First-principles data

DFT (PBEsol) gives Ru self-diffusion along the coincidence interface of Ru(0001) with N-terminated wurtzite AlN(000-1) (4:3 lattice match, 30° rotation, strains of 0.5% and 0.5% in AlN) (remark: the same calculation in r2SCAN missed its lab check; an idealized interface) an E_f(V_Ru) of 1.17 eV and a Ru self-interstitial formation energy of 5.60 eV.